Task: estimate the DFT (LDA) result for a sheet of indium monosulfide (space group P6_3/mmc) (3L).
Answer: EA 5.12 eV